| compound | functional | remark | shortest distance to an W atom at the transition state of the lowest-barrier hop [angstrom] | hTS of the easiest hop (zero at the clean surface's outermost atom) [angstrom] | Bader charge at the saddle point for the most favorable hop [e] | absolute Hirshfeld spin moment of the adatom at the saddle point of the easiest hop [Bohr magnetons] |
|---|---|---|---|---|---|---|
| Ta adatom on W(100) | r2SCAN+rVV10 | the slab's magnetism may be an artefact | 2.37 | 1.14 | 0.26 | 0.09 |